Calculated properties

Task: estimate the PBEsol result for TiO2:Hf (rutile, 1 Hf_Ti in 8 f.u.) (P1 film, (110) orientation, epitaxially clamped to SnO2) (remark: not checked against measurements; functionals give different space groups; for one orientation of the dopants).
Answer: lowest zone-centre optical mode frequency (24-atom cell, LO–TO splitting neglected) 62 cm^-1 and highest optic-mode wavenumber at the Brillouin-zone centre (cell of 24 atoms, LO–TO splitting omitted) 808 cm^-1

Task: estimate the PBEsol result for anatase-type TiO2 with Ti-site co-doping by 1 In and 1 Sb per 8 formula units (lowest-energy configuration found, zero stress, space group P1) (remark: not checked against measurements).
Answer: lowest zone-centre optical mode frequency (24-atom cell, LO–TO splitting neglected) 46 cm^-1 and highest optic-mode wavenumber at the Brillouin-zone centre (cell of 24 atoms, LO–TO splitting omitted) 812 cm^-1

Task: estimate the PBEsol result for oxygen-deficient Mg-doped rutile TiO2 (1 Ti-site Mg and 1 O vacancy in 8 f.u.) (fully strained (110) epilayer on IrO2, lowest-energy configuration sampled, SG Cm) (remark: not checked against measurements; for one orientation of the dopants; its symmetry isn't settled; a negative frequency is imaginary).
Answer: lowest zone-centre optical mode frequency (23-atom cell, LO–TO splitting neglected) -10 cm^-1 and highest optic-mode wavenumber at the Brillouin-zone centre (cell of 23 atoms, LO–TO splitting omitted) 854 cm^-1

Task: estimate the PBEsol result for Be/F co-substituted anatase TiO2 with 1 Be on the Ti sublattice and 2 F on the O sublattice per 16 f.u. (lowest-energy configuration found, zero stress, space group P1) (remark: not checked against measurements).
Answer: lowest zone-centre optical mode frequency (48-atom cell, LO–TO splitting neglected) 71 cm^-1 and highest optic-mode wavenumber at the Brillouin-zone centre (cell of 48 atoms, LO–TO splitting omitted) 919 cm^-1

Q: What does PBEsol give for rutile TiO2 with 1 Y for Ti and 1 interstitial H in 16 formula units (lowest arrangement found, stress-free, space group P1) (remark: not checked against measurements; the rutile cell can't hold a distortion that may lower it)?
A: The lowest zone-centre optical mode frequency (49-atom cell, LO–TO splitting neglected) is 42 cm^-1 and the highest optic-mode wavenumber at the Brillouin-zone centre (cell of 49 atoms, LO–TO splitting omitted) is 3241 cm^-1.

Q: What does PBEsol give for Ruddlesden-Popper Sr3Ti2O7 ((001) film at 0% biaxial strain, space group I4/mmm) (remark: not checked against measurements)?
A: The lowest zone-centre optical mode frequency (24-atom cell, LO–TO splitting neglected) is 51 cm^-1 and the highest optic-mode wavenumber at the Brillouin-zone centre (cell of 24 atoms, LO–TO splitting omitted) is 814 cm^-1.

Task: estimate the PBEsol result for perovskite SrTiO3 with 1 C for Ti in 4 formula units (stress-free, space group P1) (remark: not checked against measurements).
Answer: lowest zone-centre optical mode frequency (20-atom cell, LO–TO splitting neglected) 58 cm^-1 and highest optic-mode wavenumber at the Brillouin-zone centre (cell of 20 atoms, LO–TO splitting omitted) 1415 cm^-1

Q: What does PBEsol give for perovskite-type SrTiO3 with 2 Al on the Ti sublattice and 1 vacancy on the O sublattice per 4 formula units (energetically most favorable arrangement found, stress-free cell (P4/mmm)) (remark: not checked against measurements)?
A: The lowest zone-centre optical mode frequency (19-atom cell, LO–TO splitting neglected) is 52 cm^-1 and the highest optic-mode wavenumber at the Brillouin-zone centre (cell of 19 atoms, LO–TO splitting omitted) is 921 cm^-1.

Task: estimate the PBEsol result for La/F co-substituted anatase TiO2 with 2 La on the Ti sublattice and 2 F on the O sublattice per 8 f.u. (energetically most favorable arrangement found, stress-free cell (P-1)) (remark: not checked against measurements; the anatase cell is partly reconstructed).
Answer: lowest zone-centre optical mode frequency (24-atom cell, LO–TO splitting neglected) 39 cm^-1 and highest optic-mode wavenumber at the Brillouin-zone centre (cell of 24 atoms, LO–TO splitting omitted) 810 cm^-1

Q: What does PBEsol give for rutile TiO2 with 1 Pb for Ti and 2 Ta for Ti in 8 formula units (lowest arrangement found, stress-free, space group Cm) (remark: not checked against measurements)?
A: The lowest zone-centre optical mode frequency (24-atom cell, LO–TO splitting neglected) is 46 cm^-1 and the highest optic-mode wavenumber at the Brillouin-zone centre (cell of 24 atoms, LO–TO splitting omitted) is 875 cm^-1.

Q: What does PBEsol give for the anatase phase of TiO2 ((112)-oriented film under -0.5% biaxial strain, space group C2/c) (remark: not checked against measurements)?
A: The lowest zone-centre optical mode frequency (24-atom cell, LO–TO splitting neglected) is 70 cm^-1 and the highest optic-mode wavenumber at the Brillouin-zone centre (cell of 24 atoms, LO–TO splitting omitted) is 811 cm^-1.

Q: What does PBEsol give for Al/Sb co-substituted rutile TiO2 (1 Al and 1 Sb per 16 f.u., each replacing one Ti) (lowest arrangement found, stress-free, space group Fmm2) (remark: not checked against measurements)?
A: The lowest zone-centre optical mode frequency (48-atom cell, LO–TO splitting neglected) is 47 cm^-1 and the highest optic-mode wavenumber at the Brillouin-zone centre (cell of 48 atoms, LO–TO splitting omitted) is 793 cm^-1.

Q: What does PBEsol give for anatase (TiO2)_8 containing 1 substitutional Zr at Ti positions ((101)-oriented film under 0% biaxial strain, space group P-42m) (remark: not checked against measurements)?
A: The lowest zone-centre optical mode frequency (24-atom cell, LO–TO splitting neglected) is 56 cm^-1 and the highest optic-mode wavenumber at the Brillouin-zone centre (cell of 24 atoms, LO–TO splitting omitted) is 830 cm^-1.

Task: estimate the PBEsol result for Sn-alloyed CaTiO3 perovskite with 4 Sn on the Ti sublattice per 8 formula units (P1, one SQS, σ_ij = 0) (remark: not checked against measurements).
Answer: lowest zone-centre optical mode frequency (40-atom cell, LO–TO splitting neglected) 94 cm^-1 and highest optic-mode wavenumber at the Brillouin-zone centre (cell of 40 atoms, LO–TO splitting omitted) 757 cm^-1

Task: estimate the PBEsol result for a perovskite (SrTiO3)_4 cell with 2 H inserted interstitially and 1 of the Sr sites left empty (lowest-energy configuration found, relaxed to zero stress, space group Cm) (remark: not checked against measurements).
Answer: lowest zone-centre optical mode frequency (21-atom cell, LO–TO splitting neglected) 68 cm^-1 and highest optic-mode wavenumber at the Brillouin-zone centre (cell of 21 atoms, LO–TO splitting omitted) 3613 cm^-1

Q: What does PBEsol give for a (001) superlattice of rutile TiO2 and GeO2 (7 and 1 cation planes in turn, stress-free, space group C2/m) (remark: not checked against measurements)?
A: The lowest zone-centre optical mode frequency (24-atom cell, LO–TO splitting neglected) is 56 cm^-1 and the highest optic-mode wavenumber at the Brillouin-zone centre (cell of 24 atoms, LO–TO splitting omitted) is 798 cm^-1.

Task: estimate the PBEsol result for perovskite-phase LaInO3 (sp. gr. Pnma, zero external stress) (remark: not checked against measurements).
Answer: lowest zone-centre optical mode frequency (20-atom cell, LO–TO splitting neglected) 67 cm^-1 and highest optic-mode wavenumber at the Brillouin-zone centre (cell of 20 atoms, LO–TO splitting omitted) 590 cm^-1

Task: estimate the PBEsol result for anatase (TiO2)_8 containing 1 substitutional Sn at Ti positions ((101) thin film, +2% in-plane biaxial strain, Cm symmetry) (remark: not checked against measurements).
Answer: lowest zone-centre optical mode frequency (24-atom cell, LO–TO splitting neglected) 41 cm^-1 and highest optic-mode wavenumber at the Brillouin-zone centre (cell of 24 atoms, LO–TO splitting omitted) 784 cm^-1

Q: What does PBEsol give for TiO2 (anatase) with mixed substitutional and interstitial Zn doping (1 in place of Ti and 1 interstitial per 8 f.u.) (lowest-energy configuration found, zero stress, space group P1) (remark: not checked against measurements)?
A: The lowest zone-centre optical mode frequency (25-atom cell, LO–TO splitting neglected) is 73 cm^-1 and the highest optic-mode wavenumber at the Brillouin-zone centre (cell of 25 atoms, LO–TO splitting omitted) is 804 cm^-1.

Task: estimate the PBEsol result for anatase TiO2 with 2 Pb for Ti and 2 O vacancies in 8 formula units (lowest arrangement found, stress-free, space group P-1) (remark: not checked against measurements; the anatase cell is probably only metastable).
Answer: lowest zone-centre optical mode frequency (22-atom cell, LO–TO splitting neglected) 41 cm^-1 and highest optic-mode wavenumber at the Brillouin-zone centre (cell of 22 atoms, LO–TO splitting omitted) 896 cm^-1

Q: What does PBEsol give for oxygen-deficient Al-doped rutile TiO2 (2 Ti-site Al and 1 O vacancy in 8 f.u.) (epitaxial (100) film at a biaxial strain of 0%, most stable of the arrangements tested, Cm phase) (remark: not checked against measurements)?
A: The lowest zone-centre optical mode frequency (23-atom cell, LO–TO splitting neglected) is 93 cm^-1 and the highest optic-mode wavenumber at the Brillouin-zone centre (cell of 23 atoms, LO–TO splitting omitted) is 851 cm^-1.

Task: estimate the PBEsol result for oxygen-deficient Y-doped rutile TiO2 (2 Ti-site Y and 1 O vacancy in 8 f.u.) (fully strained (110) epilayer on IrO2, lowest-energy configuration sampled, SG Cm) (remark: not checked against measurements; the rutile cell is partly reconstructed; for one orientation of the dopants).
Answer: lowest zone-centre optical mode frequency (23-atom cell, LO–TO splitting neglected) 53 cm^-1 and highest optic-mode wavenumber at the Brillouin-zone centre (cell of 23 atoms, LO–TO splitting omitted) 851 cm^-1

Task: estimate the PBEsol result for rutile-phase TiO2 containing 4 Al in place of Ti and 2 vacant O sites per 12 formula units (one quasi-random cell, stress-free, space group Pm) (remark: not checked against measurements).
Answer: lowest zone-centre optical mode frequency (34-atom cell, LO–TO splitting neglected) 53 cm^-1 and highest optic-mode wavenumber at the Brillouin-zone centre (cell of 34 atoms, LO–TO splitting omitted) 829 cm^-1

Q: What does PBEsol give for TiO2:Hf (rutile, 1 Hf_Ti in 8 f.u.) (P1 film, (110) orientation, epitaxially clamped to RuO2) (remark: not checked against measurements; for one orientation of the dopants)?
A: The lowest zone-centre optical mode frequency (24-atom cell, LO–TO splitting neglected) is 34 cm^-1 and the highest optic-mode wavenumber at the Brillouin-zone centre (cell of 24 atoms, LO–TO splitting omitted) is 853 cm^-1.